Benchmark for YbFe4P12 (Im-3)

### Bulk modulus
| source | value | notes |
|---|---|---|
| r2SCAN | 159 GPa | calculated |
| measured | 167 GPa | filled skutterudite, high-pressure X-ray diffraction |

### Band gap
| source | value | notes |
|---|---|---|
| r2SCAN | 0.00 eV | calculated |
| measured | 0 eV | a metal, no gap |